{"compound": "Si7C", "space_group": "I-42m", "system": "neutral Si vacancy (site 1 of 3), 32-atom cell, Si-rich", "method": "r²SCAN", "formation energy [eV]": 3.6}
{"compound": "Fe2Co3Pt", "space_group": "P-3m1", "system": "neutral Fe-on-Co antisite (11-fold site), 36-atom cell, from the pure elements", "method": "r²SCAN", "formation energy [eV]": 0.0}
{"compound": "TiCrN (titanium chromium nitride)", "space_group": "P4/nmm", "system": "Ti_{Cr} (q = 0) center, relative to the pure elements, supercell of 24 atoms", "method": "r2SCAN+rVV10", "formation energy [eV]": -0.2}
{"compound": "Ta₂Nb₂TiC₅ (tantalum niobium titanium carbide)", "space_group": "R3m", "system": "Vac_{C} (q = 0) center (next to 3 Nb and 3 Ti), relative to the pure elements, supercell of 40 atoms", "method": "HSE06", "remark": "doubtful: it includes the strain energy of another functional's geometry", "formation energy [eV]": 0.7}
{"compound": "Hf₂Ta₃Ge₄ (hafnium tantalum germanide)", "space_group": "P2₁/c", "system": "Ta_{Ge} (q = 0) center (next to 1 Ge, 3 Hf and 5 Ta), relative to the pure elements, supercell of 36 atoms", "method": "HSE06", "remark": "doubtful: it includes the strain energy of another functional's geometry", "formation energy [eV]": 3.4}
{"compound": "ordered MgGa₁.₅Al₀.₅O₄", "space_group": "R3m", "system": "Vac_{O} (q = 0) center (next to 2 Ga and 2 Mg), relative to the pure elements, supercell of 28 atoms", "method": "HSE06", "remark": "doubtful: it includes the strain energy of another functional's geometry", "formation energy [eV]": 5.6}
{"compound": "ordered CdS₀.₁₂₅Se₀.₁₂₅Te₀.₇₅", "space_group": "R3m", "system": "Vac_{Te} (q = 0) center (site 3 of 6), relative to the pure elements, supercell of 48 atoms", "method": "mBEEF", "remark": "doubtful: it includes the strain energy of another functional's geometry", "formation energy [eV]": 2.7}
{"compound": "Ti-Ir-Pd compound Ti₃Ir₂Pd", "space_group": "P4/mmm", "system": "Vac_{Ir} (q = 0) center, relative to the pure elements, supercell of 24 atoms", "method": "HSE06", "remark": "doubtful: it includes the strain energy of another functional's geometry", "formation energy [eV]": 2.7}
{"compound": "BaTiNiP₂ (barium titanium nickel phosphide)", "space_group": "I-4m2", "system": "Ni_{P} (q = 0) center, relative to the pure elements, supercell of 25 atoms", "method": "r²SCAN", "formation energy [eV]": 3.7}
{"compound": "Mo4Co3", "space_group": "Cmmm", "system": "neutral Co-on-Mo antisite (14-fold site), 28-atom cell, Co-rich", "method": "HSE06", "remark": "doubtful: it includes the strain energy of another functional's geometry", "formation energy [eV]": -6.0}
{"compound": "CaAl₂Se₄ (calcium aluminum selenide)", "space_group": "Cccm", "system": "Al_{Se} (q = 0) center (site 2 of 2), relative to the pure elements, supercell of 28 atoms", "method": "r²SCAN", "formation energy [eV]": 5.0}
{"compound": "Mg-In compound MgIn₇", "space_group": "Fm-3m", "system": "Mg_{In} (q = 0) center (next to 12 In), supercell of 32 atoms, under magnesium-rich conditions", "method": "LDA", "remark": "doubtful: it includes the strain energy of another functional's geometry", "formation energy [eV]": -0.3}
{"compound": "ZnAg₂AsS₄", "space_group": "I-4", "system": "Vac_{Zn} (q = 0) center, relative to the pure elements, supercell of 32 atoms", "method": "r2SCAN+D3(BJ)-ATM", "formation energy [eV]": 1.1}
{"compound": "ordered Ga₀.₅Al₀.₅Sb", "space_group": "C222", "system": "Hᵢ (q = 0) center, relative to the pure elements, supercell of 24 atoms", "method": "r²SCAN", "formation energy [eV]": 1.6}
{"compound": "MgAgZn2Se4", "space_group": "I-42m", "system": "neutral Ag-on-Mg antisite, 32-atom cell, from the pure elements", "method": "HSE06", "remark": "doubtful: it includes the strain energy of another functional's geometry", "formation energy [eV]": 2.8}
{"compound": "RhSi₂ (rhodium silicide)", "space_group": "Cmce", "system": "Siᵢ (q = 0) center, supercell of 48 atoms, under silicon-rich conditions", "method": "HSE06", "remark": "doubtful: it includes the strain energy of another functional's geometry", "formation energy [eV]": 1.6}
{"compound": "Ni-Zn compound Ni₃Zn₄", "space_group": "P6₃/m", "system": "Vac_{Ni} (q = 0) center, supercell of 28 atoms, under nickel-rich conditions", "method": "SevenNet-l3i5 (machine-learned potential)", "formation energy [eV]": 0.7}
{"compound": "NiCo₈B₂Si₄", "space_group": "I-42m", "system": "Vac_{B} (q = 0) center, relative to the pure elements, supercell of 30 atoms", "method": "SevenNet-l3i5 (machine-learned potential)", "formation energy [eV]": 1.4}
{"compound": "InGa₃Al₂P₆ (indium gallium aluminum phosphide)", "space_group": "C2", "system": "Pᵢ (q = 0) center, relative to the pure elements, supercell of 36 atoms", "method": "HSE06", "remark": "doubtful: it includes the strain energy of another functional's geometry", "formation energy [eV]": 3.3}
{"compound": "Zr-Rh-Cu compound ZrRh₂Cu", "space_group": "P4/mmm", "system": "Cᵢ (q = 0) center, relative to the pure elements, supercell of 32 atoms", "method": "SOGGA", "remark": "doubtful: it includes the strain energy of another functional's geometry", "formation energy [eV]": -0.9}
{"compound": "Hf₂TiVO₈ (hafnium titanium vanadium oxide)", "space_group": "Pmmm", "system": "Va_{O} (q = 0) center (next to 1 Hf and 2 Ti), relative to the pure elements, supercell of 36 atoms", "method": "r2SCAN+rVV10", "formation energy [eV]": 4.8}
{"compound": "La₂Ir₄RhGe₃ (lanthanum iridium rhodium germanide)", "space_group": "P-4m2", "system": "La_{Ir} (q = 0) center (site 3 of 3), relative to the pure elements, supercell of 30 atoms", "method": "HSE06", "remark": "doubtful: it includes the strain energy of another functional's geometry", "formation energy [eV]": 1.6}
{"compound": "InGa5P4As2", "space_group": "C222", "system": "neutral Ga interstitial, 24-atom cell, from the pure elements", "method": "PET-MAD-S 1.6 (machine-learned potential)", "formation energy [eV]": 3.0}
{"compound": "IrRhCuSi (iridium rhodium copper silicide)", "space_group": "F-43m", "system": "Cu_{Rh} (q = 0) center, relative to the pure elements, supercell of 32 atoms", "method": "PBEsol", "formation energy [eV]": 0.8}
{"compound": "Ga6Al2Se5S3", "space_group": "P3m1", "system": "neutral H interstitial, 48-atom cell, from the pure elements", "method": "LDA", "remark": "doubtful: it includes the strain energy of another functional's geometry", "formation energy [eV]": 1.2}
{"compound": "Ge11Si", "space_group": "P31m", "system": "neutral Li interstitial, 72-atom cell, Ge-rich", "method": "HSE06", "remark": "doubtful: it includes the strain energy of another functional's geometry", "formation energy [eV]": 0.4}
{"compound": "SnPtGe (tin platinum germanide)", "space_group": "F-43m", "system": "Vac_{Sn} (q = 0) center, relative to the pure elements, supercell of 24 atoms", "method": "PET-OMat-S (machine-learned potential)", "formation energy [eV]": 1.2}
{"compound": "Ba2Pd3In", "space_group": "R-3m", "system": "neutral Pd-on-In antisite, 24-atom cell, from the pure elements", "method": "vdW-DF3-opt1", "formation energy [eV]": -0.6}
{"compound": "Ca₂LaCu₄Si₄ (calcium lanthanum copper silicide)", "space_group": "Immm", "system": "Vac_{Cu} (q = 0) center (4-fold site), relative to the pure elements, supercell of 33 atoms", "method": "r2SCAN+SOC", "remark": "doubtful: it includes the strain energy of another functional's geometry", "formation energy [eV]": 1.2}
{"compound": "YRhGe (yttrium rhodium germanide)", "space_group": "Pnma", "system": "Hᵢ (q = 0) center, relative to the pure elements, supercell of 24 atoms", "method": "HSE06", "remark": "doubtful: it includes the strain energy of another functional's geometry", "formation energy [eV]": -0.2}
{"compound": "Ni₂Si₃ (nickel silicide)", "space_group": "P6₃/mmc", "system": "Vac_{Ni} (q = 0) center, supercell of 40 atoms, under silicon-rich conditions", "method": "r²SCAN", "formation energy [eV]": 1.3}
{"compound": "Li₂MnF₅ (lithium manganese fluoride)", "space_group": "C2/c", "system": "Vac_{F} (q = 0) center (next to 2 Li and 2 Mn), relative to the pure elements, supercell of 32 atoms", "method": "PBEsol", "formation energy [eV]": 4.2}